Task: estimate the r2SCAN result for an O atom (bonded to 4 In; 3.41 Å from the defect) at interstitial H (charge +1; as a hydroxyl; nearest metals In at 2.6 Å, Ga at 2.6 Å, Ga at 2.7 Å, In at 2.9 Å and In at 2.9 Å) in amorphous In-Ga-O with In:Ga = 3:1 (remark: not checked against measurements; a learned potential made the glass; without the cell's charged background, about 0.2 eV higher per unit of positive charge; with the core hole its sign may differ).
Answer: initial-state O 1s binding-energy shift (relative to its element's mean in the defect-free film) 0.03 eV and initial-state O 1s binding-energy shift (relative to the same atom without the defect) 0.12 eV

Task: estimate the r2SCAN result for an O atom (bonded to 1 In, 1 Ga and 1 Zn; 3.90 Å from the defect) at an O vacancy holding two H (charge +2; as one H on metal and a hydroxyl; the missing O was bonded to 2 In and 2 Zn; nearest metals In at 2.1 Å, In at 2.1 Å, Zn at 2.2 Å, Zn at 2.5 Å and Ga at 3.4 Å) in amorphous InGaZnO4 (cooled at 3 K/ps) (remark: not checked against measurements; a learned potential made the glass; without the cell's charged background, about 0.2 eV higher per unit of positive charge; with the core hole its sign may differ).
Answer: initial-state O 1s binding-energy shift (relative to its element's mean in the defect-free film) 0.29 eV and initial-state O 1s binding-energy shift (relative to the same atom without the defect) 0.10 eV

Task: estimate the r2SCAN result for an O atom (bonded to 2 Ga and 1 Zn; 3.06 Å from the defect) at interstitial H (charge -1; as a hydroxyl; nearest metals Ga at 2.5 Å, Zn at 2.5 Å, Ga at 2.5 Å, Ga at 2.7 Å and Ga at 2.8 Å) in amorphous Ga-Zn oxide (Ga:Zn = 2:1) (remark: not checked against measurements; a learned potential made the glass; metals trap two of the electrons; without the cell's charged background, about 0.2 eV higher per unit of positive charge; with the core hole its sign may differ).
Answer: initial-state O 1s binding-energy shift (relative to its element's mean in the defect-free film) 0.05 eV and initial-state O 1s binding-energy shift (relative to the same atom without the defect) -0.22 eV

Q: What does r2SCAN give for an O atom (bonded to 2 In and 1 Zn; 3.11 Å from the defect) at an O vacancy (charge 0; the missing O was bonded to 2 In and 1 Zn; nearest metals In at 1.7 Å, In at 1.9 Å, Zn at 2.0 Å, Zn at 2.9 Å and Ga at 3.6 Å) in amorphous In-Ga-Zn oxide (In:Ga:Zn = 2:1:2) (remark: not checked against measurements; a learned potential made the glass; with the core hole its sign may differ)?
A: The initial-state O 1s binding-energy shift (relative to its element's mean in the defect-free film) is -0.64 eV and the initial-state O 1s binding-energy shift (relative to the same atom without the defect) is 0.07 eV.

Task: estimate the r2SCAN result for an O atom (bonded to 2 Ga and 1 Zn; 2.54 Å from the defect) at an O vacancy holding one H (charge -1; as H on metal; the missing O was bonded to 3 Ga and 1 Zn; nearest metals Ga at 1.5 Å, Ga at 1.8 Å, Zn at 2.2 Å, Ga at 2.4 Å and Zn at 3.4 Å) in amorphous In-Ga-Zn-O (In:Ga:Zn = 1:4:1) (remark: not checked against measurements; a learned potential made the glass; it may ionize in a larger cell; metals trap two of the electrons, and in HSE06 such forms are almost never as stable as charge +1; without the cell's charged background, about 0.2 eV higher per unit of positive charge; with the core hole its sign may differ).
Answer: initial-state O 1s binding-energy shift (relative to its element's mean in the defect-free film) 0.08 eV and initial-state O 1s binding-energy shift (relative to the same atom without the defect) 0.17 eV

Q: What does r2SCAN give for an O atom (bonded to 2 In, 1 Ga and 1 Zn; 2.63 Å from the defect) at an O vacancy holding one H (charge -1; as H on metal; the missing O was bonded to 2 In, 1 Ga and 1 Zn; nearest metals Ga at 1.8 Å, In at 2.1 Å, In at 2.2 Å, Zn at 2.2 Å and In at 3.5 Å) in amorphous In-Ga-Zn-O (In:Ga:Zn = 5:1:3) (remark: not checked against measurements; a learned potential made the glass; it may ionize in a larger cell; metals trap two of the electrons, and in HSE06 such forms are almost never as stable as charge +1; without the cell's charged background, about 0.2 eV higher per unit of positive charge; with the core hole its sign may differ)?
A: The initial-state O 1s binding-energy shift (relative to its element's mean in the defect-free film) is 0.55 eV and the initial-state O 1s binding-energy shift (relative to the same atom without the defect) is -0.08 eV.

Task: estimate the r2SCAN result for an O atom (bonded to 1 In, 2 Ga and 1 Zn; 3.85 Å from the defect) at interstitial H (charge -1; as a hydroxyl; nearest metals Zn at 2.4 Å, Ga at 2.4 Å, Ga at 2.6 Å, Ga at 2.8 Å and Zn at 3.1 Å) in amorphous In-Ga-Zn-O (In:Ga:Zn = 1:3:6) (remark: not checked against measurements; a learned potential made the glass; metals trap two of the electrons, and in HSE06 such forms are almost never as stable as charge +1; without the cell's charged background, about 0.2 eV higher per unit of positive charge; with the core hole its sign may differ).
Answer: initial-state O 1s binding-energy shift (relative to its element's mean in the defect-free film) 0.64 eV and initial-state O 1s binding-energy shift (relative to the same atom without the defect) -0.27 eV

Task: estimate the r2SCAN result for an O atom (bonded to 1 In, 2 Ga and 1 Zn; to 2 Ga and 1 Zn without the defect; 2.78 Å from the defect) at an O vacancy holding one H (charge +1; as H on metal; the missing O was bonded to 1 In and 2 Ga; nearest metals Ga at 1.9 Å, In at 2.1 Å, Ga at 2.4 Å, Zn at 2.8 Å and In at 3.6 Å) in amorphous In-Ga-Zn oxide (In:Ga:Zn = 1:2:1) (remark: not checked against measurements; a learned potential made the glass; without the cell's charged background, about 0.2 eV higher per unit of positive charge; with the core hole its sign may differ).
Answer: initial-state O 1s binding-energy shift (relative to its element's mean in the defect-free film) 0.36 eV and initial-state O 1s binding-energy shift (relative to the same atom without the defect) 0.50 eV

Task: estimate the r2SCAN result for an O atom (bonded to 1 In, 1 Ga and 1 Zn; 2.85 Å from the defect) at an O vacancy (charge +2; the missing O was bonded to 2 Ga and 1 Zn; nearest metals Zn at 2.2 Å, In at 2.5 Å, Ga at 2.7 Å, Ga at 3.0 Å and Zn at 3.2 Å) in amorphous In-Ga-Zn-O (In:Ga:Zn = 2:3:1) (remark: not checked against measurements; a learned potential made the glass; without the cell's charged background, about 0.2 eV higher per unit of positive charge; with the core hole its sign may differ).
Answer: initial-state O 1s binding-energy shift (relative to its element's mean in the defect-free film) -0.21 eV and initial-state O 1s binding-energy shift (relative to the same atom without the defect) -0.09 eV

Task: estimate the r2SCAN result for an O atom (bonded to 2 In and 1 Ga; 3.17 Å from the defect) at interstitial H (charge -1; as a hydroxyl; nearest metals In at 2.5 Å, In at 2.7 Å, In at 2.8 Å, Ga at 2.8 Å and Ga at 2.9 Å) in amorphous In-Ga-Zn-O (In:Ga:Zn = 10:1:1) (remark: not checked against measurements; a learned potential made the glass; it may ionize in a larger cell; metals trap two of the electrons, and in HSE06 such forms are almost never as stable as charge +1; without the cell's charged background, about 0.2 eV higher per unit of positive charge; with the core hole its sign may differ).
Answer: initial-state O 1s binding-energy shift (relative to its element's mean in the defect-free film) -0.26 eV and initial-state O 1s binding-energy shift (relative to the same atom without the defect) -0.18 eV

Q: What does r2SCAN give for an O atom (bonded to 2 In, 1 Ga and 1 Zn; 3.96 Å from the defect) at an O vacancy (charge 0; the missing O was bonded to 1 In and 2 Ga; nearest metals In at 1.5 Å, Ga at 1.6 Å, Ga at 2.4 Å, Zn at 2.7 Å and In at 3.4 Å) in amorphous In-Ga-Zn-O (In:Ga:Zn = 3:1:1) (remark: not checked against measurements; a learned potential made the glass; with the core hole its sign may differ)?
A: The initial-state O 1s binding-energy shift (relative to its element's mean in the defect-free film) is 0.56 eV and the initial-state O 1s binding-energy shift (relative to the same atom without the defect) is -0.26 eV.

Task: estimate the r2SCAN result for an O atom (bonded to 2 In and 2 Zn; 3.79 Å from the defect) at an O vacancy holding one H (charge +1; as H on metal; the missing O was bonded to 3 In; nearest metals In at 2.0 Å, In at 2.0 Å, In at 2.2 Å, Zn at 3.3 Å and In at 3.6 Å) in amorphous In-Zn oxide (In:Zn = 5:1) (remark: not checked against measurements; a learned potential made the glass; without the cell's charged background, about 0.2 eV higher per unit of positive charge; with the core hole its sign may differ).
Answer: initial-state O 1s binding-energy shift (relative to its element's mean in the defect-free film) -0.17 eV and initial-state O 1s binding-energy shift (relative to the same atom without the defect) 0.05 eV

Task: estimate the r2SCAN result for an O atom (bonded to 2 In, 1 Ga and 1 Zn; 2.78 Å from the defect) at an O vacancy with one H 3.7 Å away (charge -1; as H on metal; the missing O was bonded to 1 In, 1 Ga and 1 Zn; the metals nearest to the vacant site are In at 2.2 Å, In at 2.6 Å, Ga at 3.3 Å, Zn at 3.6 Å and Ga at 3.8 Å) in amorphous In-Ga-Zn-O (In:Ga:Zn = 2:1:1) (remark: not checked against measurements; a learned potential made the glass; it may ionize in a larger cell; metals trap two of the electrons, and in HSE06 such forms are almost never as stable as charge +1; includes a lasting rearrangement of the glass; without the cell's charged background, about 0.2 eV higher per unit of positive charge; with the core hole its sign may differ).
Answer: initial-state O 1s binding-energy shift (relative to its element's mean in the defect-free film) -0.17 eV and initial-state O 1s binding-energy shift (relative to the same atom without the defect) 0.11 eV

Task: estimate the r2SCAN result for an O atom (bonded to 3 In and 1 Ga; 2.65 Å from the defect) at interstitial H (charge -1; as H on metal; nearest metals Ga at 1.6 Å, Ga at 2.9 Å, In at 3.0 Å, Zn at 3.5 Å and Ga at 3.5 Å) in amorphous In-Ga-Zn-O (In:Ga:Zn = 3:2:1) (remark: not checked against measurements; a learned potential made the glass; usually not the lowest form at this charge; without the cell's charged background, about 0.2 eV higher per unit of positive charge; with the core hole its sign may differ).
Answer: initial-state O 1s binding-energy shift (relative to its element's mean in the defect-free film) -0.28 eV and initial-state O 1s binding-energy shift (relative to the same atom without the defect) -0.21 eV

Task: estimate the r2SCAN result for an O atom (bonded to 3 Ga; 2.77 Å from the defect) at interstitial H (charge +1; as a hydroxyl; nearest metals Ga at 2.4 Å, Ga at 2.5 Å, Ga at 2.7 Å, Ga at 3.0 Å and Ga at 3.5 Å) in amorphous Ga<sub>2</sub>O<sub>3</sub> (remark: not checked against measurements; a learned potential made the glass; includes a lasting rearrangement of the glass; without the cell's charged background, about 0.2 eV higher per unit of positive charge; with the core hole its sign may differ).
Answer: initial-state O 1s binding-energy shift (relative to its element's mean in the defect-free film) -0.24 eV and initial-state O 1s binding-energy shift (relative to the same atom without the defect) -0.07 eV

Q: What does r2SCAN give for an O atom (bonded to 3 In and 1 Zn; to 2 In and 2 Zn without the defect; 2.99 Å from the defect) at an O vacancy holding two H (charge 0; as two H on metals; the missing O was bonded to 3 In and 1 Zn; nearest metals In at 1.7 Å, Zn at 2.3 Å, In at 2.4 Å, In at 2.7 Å and In at 3.6 Å) in amorphous In-Zn-O with In:Zn = 1:3 (remark: not checked against measurements; a learned potential made the glass; with the core hole its sign may differ)?
A: The initial-state O 1s binding-energy shift (relative to its element's mean in the defect-free film) is -0.23 eV and the initial-state O 1s binding-energy shift (relative to the same atom without the defect) is -0.19 eV.

Task: estimate the r2SCAN result for an O atom (bonded to 2 In and 1 Ga; 3.38 Å from the defect) at an O vacancy (charge +2; the missing O was bonded to 2 In and 2 Ga; nearest metals In at 2.0 Å, Ga at 2.3 Å, Ga at 2.4 Å, In at 2.5 Å and In at 3.5 Å) in amorphous In-Ga-O with In:Ga = 1:2 (remark: not checked against measurements; a learned potential made the glass; without the cell's charged background, about 0.2 eV higher per unit of positive charge; with the core hole its sign may differ).
Answer: initial-state O 1s binding-energy shift (relative to its element's mean in the defect-free film) -0.42 eV and initial-state O 1s binding-energy shift (relative to the same atom without the defect) -0.02 eV

Q: What does r2SCAN give for an O atom (bonded to 2 Ga and 1 Zn; 2.04 Å from the defect) at an O vacancy (charge 0; the missing O was bonded to 2 Ga and 2 Zn; nearest metals Ga at 1.2 Å, Ga at 1.6 Å, Zn at 2.4 Å, Zn at 2.4 Å and Zn at 3.4 Å) in amorphous Ga-Zn-O with Ga:Zn = 1:1 (remark: not checked against measurements; a learned potential made the glass; with the core hole its sign may differ)?
A: The initial-state O 1s binding-energy shift (relative to its element's mean in the defect-free film) is 0.16 eV and the initial-state O 1s binding-energy shift (relative to the same atom without the defect) is 0.36 eV.

Q: What does r2SCAN give for an O atom (bonded to 1 In and 3 Zn; 2.81 Å from the defect) at an O vacancy holding two H (charge +2; as one H on metal and a hydroxyl; the missing O was bonded to 1 In and 2 Zn; nearest metals Zn at 1.7 Å, In at 2.1 Å, Zn at 2.5 Å, In at 3.4 Å and In at 3.5 Å) in amorphous In-Zn-O with In:Zn = 2:1 (remark: not checked against measurements; a learned potential made the glass; without the cell's charged background, about 0.2 eV higher per unit of positive charge; with the core hole its sign may differ)?
A: The initial-state O 1s binding-energy shift (relative to its element's mean in the defect-free film) is 0.02 eV and the initial-state O 1s binding-energy shift (relative to the same atom without the defect) is 0.32 eV.

Q: What does r2SCAN give for an O atom (bonded to 1 In and 3 Zn; 3.47 Å from the defect) at an O vacancy with one H 4.2 Å away (charge -1; as H on metal; the missing O was bonded to 1 In and 3 Zn; the metals nearest to the vacant site are Ga at 1.5 Å, In at 1.8 Å, Zn at 2.5 Å, Zn at 2.6 Å and Zn at 3.3 Å) in amorphous In-Ga-Zn-O (In:Ga:Zn = 1:1:4) (remark: not checked against measurements; a learned potential made the glass; metals trap two of the electrons, and in HSE06 such forms are almost never as stable as charge +1; without the cell's charged background, about 0.2 eV higher per unit of positive charge; with the core hole its sign may differ)?
A: The initial-state O 1s binding-energy shift (relative to its element's mean in the defect-free film) is -0.11 eV and the initial-state O 1s binding-energy shift (relative to the same atom without the defect) is 0.10 eV.

Q: What does r2SCAN give for an O atom (bonded to 1 In and 3 Ga; 2.81 Å from the defect) at an O vacancy holding one H (charge +1; as H on metal; the missing O was bonded to 1 In and 2 Ga; nearest metals Ga at 2.0 Å, In at 2.1 Å, Ga at 3.0 Å, Ga at 3.1 Å and Ga at 3.6 Å) in amorphous In-Ga-O with In:Ga = 1:5 (remark: not checked against measurements; a learned potential made the glass; without the cell's charged background, about 0.2 eV higher per unit of positive charge; with the core hole its sign may differ)?
A: The initial-state O 1s binding-energy shift (relative to its element's mean in the defect-free film) is 0.83 eV and the initial-state O 1s binding-energy shift (relative to the same atom without the defect) is 0.02 eV.

Task: estimate the r2SCAN result for an O atom (of a hydroxyl; neighbours Zn at 1.96 Å (which has 5 O), Zn at 2.03 Å (4 O), In at 2.56 Å (4 O); H at 0.974 Å; 0.97 Å from the defect) at interstitial H (charge -1; as a hydroxyl; nearest metals Zn at 2.4 Å, Zn at 2.4 Å, Zn at 2.4 Å, Ga at 2.6 Å and In at 2.7 Å) in amorphous In-Ga-Zn-O (In:Ga:Zn = 1:3:2) (remark: not checked against measurements; a learned potential made the glass; metals trap two of the electrons, and in HSE06 such forms are almost never as stable as charge +1; includes a lasting rearrangement of the glass; without the cell's charged background, about 0.2 eV higher per unit of positive charge; with the core hole its sign may differ).
Answer: initial-state O 1s binding-energy shift (relative to its element's mean in the defect-free film) 0.08 eV and initial-state O 1s binding-energy shift (relative to the same atom without the defect) 0.21 eV

Q: What does r2SCAN give for an O atom (bonded to 4 Zn; 3.30 Å from the defect) at interstitial H (charge -1; as H on metal; nearest metals Zn at 1.6 Å, Zn at 1.6 Å, Zn at 2.8 Å, Zn at 2.9 Å and Zn at 3.2 Å) in amorphous Ga-Zn-O with Ga:Zn = 1:5 (remark: not checked against measurements; a learned potential made the glass; usually not the lowest form at this charge; includes a lasting rearrangement of the glass; without the cell's charged background, about 0.2 eV higher per unit of positive charge; with the core hole its sign may differ)?
A: The initial-state O 1s binding-energy shift (relative to its element's mean in the defect-free film) is -0.30 eV and the initial-state O 1s binding-energy shift (relative to the same atom without the defect) is -0.43 eV.

Task: estimate the r2SCAN result for an O atom (bonded to 4 In; 3.93 Å from the defect) at an O vacancy with one H 2.6 Å away (charge -1; as H on metal; the missing O was bonded to 3 In and 1 Zn; the metals nearest to the vacant site are In at 1.8 Å, Zn at 2.3 Å, In at 2.3 Å, In at 2.6 Å and Zn at 2.8 Å) in amorphous In-Ga-Zn-O (In:Ga:Zn = 2:1:3) (remark: not checked against measurements; a learned potential made the glass; it may ionize in a larger cell; metals trap two of the electrons, and in HSE06 such forms are almost never as stable as charge +1; without the cell's charged background, about 0.2 eV higher per unit of positive charge; with the core hole its sign may differ).
Answer: initial-state O 1s binding-energy shift (relative to its element's mean in the defect-free film) -0.19 eV and initial-state O 1s binding-energy shift (relative to the same atom without the defect) -0.24 eV